Computed values

According to rev-vdW-DF2, the Al(iPrAMD)(C2H5) adsorbate on (110)-oriented CoAl with a mixed Al–Co outermost layer (iPr-amd: N,N'-diisopropylacetamidinate) has a shortest bond from adsorbate Al to surface Co of 2.37 Å, a shortest bond from adsorbate Al to surface Al of 2.90 Å, a shortest bond from adsorbate N to surface Al of 2.23 Å, a longest Al-C bond length within the adsorbate of 2.46 Å, a longest C-C bond length within the adsorbate of 1.53 Å and a longest Al-N bond length within the adsorbate of 2.04 Å.
At the rev-vdW-DF2 level, AlHCl2 adsorbed on the Co(0001) surface (remark: a bond is so stretched that an adsorbate may be little more than its pieces; some starts fell apart, so it may be short-lived) shows a shortest bond from adsorbate Al to surface Co of 2.34 Å, a shortest bond from adsorbate Cl to surface Co of 2.33 Å, a Al-Cl bond length within the adsorbate of 2.30 Å and a Al-H bond length within the adsorbate of 1.58 Å.